| Formula | Symmetry | Functional | Maximum site-projected spin moment [μB] |
|---|---|---|---|
| hexagonal copper gallium iron oxide (Cu₂GaFeO₄) | No. 187 | r2SCAN+rVV10 | 4.039 |